When Nb on Hf's site next to Y on Hf's site in monoclinic HfO2 [P21/c] (charge -1, spin 1/2, about C1 symmetry, nucleus: Hf with 7 O at 2.04 to 2.24 Å, 3.4 Å from the atom with the most spin) is calculated with r2SCAN on HSE06 geometries (remark: hardly checked against measurements for such a metal; the isotropic part lacks core polarization), the isotropic component of the ¹⁷⁷Hf hyperfine tensor is 17.8 MHz and the ¹⁷⁷Hf dipolar HFC A_dip (A∥ = A_iso + 2A_dip) is 0.29 MHz.